Si₃N₄, primary knock-on nitrogen atom, β-Si₃N₄ type, PKA site: off 3-fold axes, CN = 3 (Si), cell: 182 atoms, 0 K, PKA direction: [0.21 -0.78 0.57 1], angle to a PKA→neighbor bond vector = 27°, impact parameter b = 0.8 Å for Si at 1.5 Å along the recoil direction, E_PKA = 24.8 eV, one trajectory; r2SCAN molecular dynamics; excess potential energy over the defect-free crystal at t = 25.95 fs 14.26 eV; excess potential energy over the defect-free crystal at t = 39.89 fs 16.72 eV; excess potential energy over the defect-free crystal at t = 60.31 fs 18.28 eV; excess potential energy over the defect-free crystal at t = 87.08 fs 16.49 eV; excess potential energy over the defect-free crystal at t = 130.41 fs 15.77 eV; excess potential energy over the defect-free crystal at t = 194.42 fs 15.24 eV
interstitial H near the interface of Al2O3 on As-terminated In0.5Ga0.5As(001), 0.3 Å into the amorphous Al2O3 from interface 2, the lower As-terminated (001) face of In0.5Ga0.5As against Al2O3, bonded to 1 O at charge +1, bonded to 2 Al at charge -1; r²SCAN (remark: one site in one model; one charge is only metastable; includes a wider rearrangement of the stack; the H stays a proton, with its electrons on the stack's own atoms; the same calculation in HSE06 missed its lab check); ε(+1/0) − E_VBM, In₀.₅Ga₀.₅As 0.59 eV
MgO (Fm-3m), Al on Mg's site, in its lowest form at each charge; HSE (remark: not checked against measurements); charge-state +1 relaxation volume, Fermi level pinned to the valence band edge -3.4 Å^3; relaxation volume ΔV_rel of the +1 charge state, Fermi energy at the conduction band edge 6.9 Å^3; strain derivative of the defect formation energy, dE_f/dε, for biaxial tension in the (001) plane, q = +1, E_F at the VBM 49 meV/%; rate of change of formation energy with axial tensile strain, stress applied along [110] only, charge +1, electron chemical potential at the valence band maximum 23 meV/%
trigonal La₂PBr₂ (P3̄m1, no. 164), r²SCAN geometry; r²SCAN (remark: without dispersion, so weakly bound layers or chains may lie too far apart); ρλ along the a axis at constant λ 23.1 ×10⁻¹⁶ Ω m²; ρλ along the c axis at constant λ 2540 ×10⁻¹⁶ Ω m²; resistivity × mean free path (constant MFP, based on direction-averaged conductivity) 34.5 ×10⁻¹⁶ Ω m²
tetragonal (P42/nmc) Hf₀.₅Zr₀.₅O₂:Y with Y at a cation-site fraction of 6.25% and compensating V_O at an O-site fraction of 1.56%, polar-phase (111) in-plane lattice, ε_∥ = -2%, this phase in its lowest-energy epitaxial orientation, single quasirandom Hf₁₅Zr₁₅Y₂O₆₃ supercell; r2SCAN+rVV10 (remark: the tetragonal cell is distorted, and is tetragonal only on average); average dynamical charge of Y, Born (transverse) 3.97 e; average dynamical charge of Hf, Born (transverse) 5.21 e; average dynamical charge of Zr, Born (transverse) 5.36 e; average dynamical charge of O, Born (transverse) -2.64 e
the gas-phase dissociative ionization e⁻ + MgCl(NMe2) → Mg(NMe2)⁺ + Cl + 2 e⁻; CCSD(T)//ωB97X-D3(BJ) (remark: not checked against measurements; a ground state's spin is unsure); minimum energy thermochemically required for the reaction at 0 K 11.82 eV
P21/c ZrO₂ co-doped with 6.25% La and 3.12% Ce on the cation sublattice, charge-compensated by vacancies on 1.56% of O sites, zero pressure, one Zr₂₉La₂CeO₆₃ SQS; r2SCAN+rVV10; orientationally averaged static dielectric constant, clamped cell 21.3; smallest principal component of the clamped static dielectric tensor 17.9; middle eigenvalue of the static dielectric tensor at fixed strain 22.5; largest principal static dielectric constant at fixed strain 23.6
a-InGaZnO₄ (6.9 OH/nm²), surface In atom (bonded to 4 O, and to Cl of the adsorbate; 1.3 Å below the adsorbate-free surface's top heavy atom) beside reacted SiMe3Cl (split into C3H9Si (on O) and Cl (on In)), adsorbed at an areal density of 0.86/nm²; r2SCAN on r2SCAN+rVV10 geometries (remark: one small patch, and a learned potential made the glass; the surface is metastable, as it has a lower form; other products may be lower); initial-state Bader charge of In (no core hole) 1.90 e; Bader charge on core-ionised In, counting the hole's positive charge 2.31 e